Computed values

When Fe_Ga-Mg_Ga in wurtzite GaN (defect charge 0, total spin 2, approximate point group Cs) is calculated with HSE06, the summed spin population Σρ(Fe) is 3.75 electrons, the summed spin population Σρ(Ga) is 0.13 electrons, the summed spin population Σρ(Mg) is 0.00 electrons and the summed spin population Σρ(N) is 0.13 electrons. We ran DD-PBE0 on HSE06 geometries on Fe_Ga-Li_Ga in monoclinic Ga₂O₃ (charge state 0, total spin 5/2, Ga sites with CN = 4 (avg. Ga–O 1.84 Å) and CN = 6 (avg. 2.00 Å), point group ≈ C1) and found that its summed spin population Σρ(Fe) is 3.58 electrons, its summed spin population Σρ(Ga) is 0.02 electrons, its summed spin population Σρ(Li) is 0.00 electrons and its summed spin population Σρ(O) is 1.41 electrons. We ran HSE06 on the Fe_Y defect in C-type Y₂O₃ (charge +1, spin 2, on the Y site with 6 O at a mean 2.28 Å, about Ci symmetry) and found that its summed spin population Σρ(Fe) is 3.76 electrons, its summed spin population Σρ(O) is 0.21 electrons and its summed spin population Σρ(Y) is 0.02 electrons.